r2SCAN run on monoclinic K3Bi3Te2SSe3 (Cm, no. 8) finished: mean electronic relative permittivity = 8.642, long-wavelength refractive index (mean over directions) = 2.940
LDA run on tetragonal NbRu2In (I4/mmm, no. 139) finished: density of states within about 0.4 eV of the Fermi level = 0.268 states/eV per atom
r2SCAN+D3(BJ)-ATM run on rhombohedral SrAu2Zn (R-3m, no. 166) finished: volume = 23.1 Å³ per atom
BEEF-vdW run on hexagonal MoVSe4 (P-6m2, no. 187) finished: net magnetic moment = 0.16 μB per atom